Q: What does PET-OMAD-S (machine-learned potential) give for Pt4Rh4TiSc3Mg4 (space group P-42m, no. 111) (remark: doubtful: the cell and its end members may not have kept one structure)?
A: The enthalpy of mixing ΔH_mix from the P-42m end members MgScRhPt and MgTiRhPt is -5.782 meV atom⁻¹.